Calculated properties

| Crystal | Theory | Remark | Cahill-Pohl lower limit to the thermal conductivity at 300 K [W/(m·K)] | Glass-limit thermal conductivity from Cahill's formula for T ≫ ΘD [W/(m·K)] | Longitudinal sound velocity [km/s] | vT [km/s] |
|---|---|---|---|---|---|---|
| Ge–Sb–Te glass (6 at.% Ge, 40 at.% Sb and 54 at.% Te) | r2SCAN+rVV10 | a learned potential made the glass; its conductivities tend to be high | 0.23 | 0.23 | 2.15 | 1.15 |